First-principles data

With LDA, we obtain for diopside (calcium magnesium disilicate) a mean bond length between the Mg site and its 6 nearest neighbours of 2.047 Å.
With PBEsol, we obtain for lithium magnesium germanate (Li2MgGeO4) (No. 12) a mean bond length between the Mg site and its 6 nearest neighbours of 2.059 Å.